First-principles data

Q: What does HSE06 give for the (110) face of BSi2P (space group I-42d) (12.3 Å slab) (remark: doubtful: the k-mesh, or the interpolation on it, may be too coarse)?
A: The computed electronic band gap is 0.00 eV.

Q: What does r2SCAN+D3(BJ) give for Ba2NbN3 (space group C2/c)?
A: The computed electronic band gap is 2.34 eV.

Q: What does r2SCAN+D4 give for ordered As2Te0.5S2.5 (space group Cm)?
A: The computed electronic band gap is 0.90 eV.

Q: What does HISS+SOC give for a sheet of ScSbSeTe2 (space group C2/m) (1 layer)?
A: The computed electronic band gap is 1.77 eV.

Task: estimate the r2SCAN+SOC result for the (110) surface of In2PBi (space group I-42d) (6.7 Å film).
Answer: computed electronic band gap 0.26 eV

Task: estimate the HSE06 result for SrLaNiO4 (space group I4mm).
Answer: computed electronic band gap 0.00 eV

Q: What does PBEsol+DMFT give for MgCoAs (space group Pnma)?
A: The computed electronic band gap is 0.00 eV.

Q: What does r2SCANh give for Ca2MgMoO6 (space group Fm-3m)?
A: The computed electronic band gap is 3.19 eV.

Task: estimate the HSE06 result for Pd6AgAl2 (space group Fmmm).
Answer: computed electronic band gap 0.00 eV

Q: What does HISS give for the (111) face of L12 Pd3Cu (11.0 Å slab)?
A: The computed electronic band gap is 0.00 eV.

Task: estimate the HLE17 result for the (100) face of Cs3H2F (space group I4/mmm) (6.5 Å slab).
Answer: computed electronic band gap 2.58 eV

Q: What does PBEsol+DMFT give for the (100) surface of Y2Cr2CSi2 (space group C2/m) (8.5 Å film)?
A: The computed electronic band gap is 0.00 eV.

Q: What does HSE06 give for YCo2Ga2 (space group P4/nmm)?
A: The computed electronic band gap is 0.00 eV.

Task: estimate the r2SCAN result for MnPd4Zn3 (space group Pmmm).
Answer: computed electronic band gap 0.00 eV

Task: estimate the HISS result for the (11-20) face of Ta3AsP2 (space group P-6m2) (6.6 Å slab).
Answer: computed electronic band gap 0.28 eV

Task: estimate the HSE06 result for the (010) face of CdHg4STe4 (space group Imm2) (11.3 Å slab).
Answer: computed electronic band gap 1.23 eV

Task: estimate the HSE06 result for the (010) surface of Hf6In5Sb (space group Cmmm) (6.6 Å film).
Answer: computed electronic band gap 0.00 eV

Q: What does HSE06 give for V2NiCu (space group P4/mmm)?
A: The computed electronic band gap is 0.00 eV.

Task: estimate the HSE06 result for Ti2Co3NiSi3Ge (space group P1).
Answer: computed electronic band gap 0.00 eV

Task: estimate the HSE06 result for Ba2Zn6In (space group P-3m1).
Answer: computed electronic band gap 0.00 eV

Q: What does PBEsol+DMFT give for the (100) face of Co3Ag2Al (space group C2/m) (4.1 Å slab)?
A: The computed electronic band gap is 0.00 eV.

Task: estimate the TASK result for a free-standing 2D crystal of PH4I (space group P4/nmm) (number of layers: 1).
Answer: computed electronic band gap 5.25 eV

Q: What does PBEsol give for a (100) film of HgTlCl (about 9 Å thick (on the ordered crystal's own axes), with F for the outermost Cl)?
A: The computed electronic band gap is 1.23 eV.

Task: estimate the r2SCAN+SOC result for ScIrCoIn (space group F-43m).
Answer: computed electronic band gap 0.00 eV